Formula; Symmetry; Theory; Formation energy per atom [eV/atom]
In2GaP2Sb; Cm; r²SCAN; -0.31
Au₄LiY; R3m, rhombohedral; PET-MAD-S 1.6 (machine-learned potential); -0.64
K₂HSBr; P2₁/m, monoclinic; r²SCAN; -1.38
Au₂Hf; I4/mmm, tetragonal; r²SCAN; -0.60
K2NiF4-type ZnRb₂F₄; -; HSE06; -2.72
Sn₂Cd₂AsSb₃; C2, monoclinic; PET-OMat-S (machine-learned potential); -0.04
Ga₂Al₃CoNb₃; P6̄2m, hexagonal; r²SCAN; -0.39
Nb₂Se₅; Fdd2, orthorhombic; r²SCAN; -0.59
Ru₃As₂P₁₀; P1, triclinic; GGA-PBEsol; -0.46
SrCaGe; F-43m; r²SCAN; -0.67
Ga₂PSb; I4̄2d, tetragonal; PET-OMAD-S+D3(BJ) (machine-learned potential); -0.20
Na3IF2; P-3m1; RPA@r2SCAN; -2.34